Calculated properties

Task: estimate the DFT (PBEsol) result for orthorhombic MnGaAl₃ (space group Imma) (magnetic ordering: ferromagnetic).
Answer: magnetic moment per atom 0.11 μ_B/atom

Q: What does WC give for Mn5Fe4Ni (space group P4/mmm)?
A: The magnetic moment per atom is 1.63 μ_B/atom.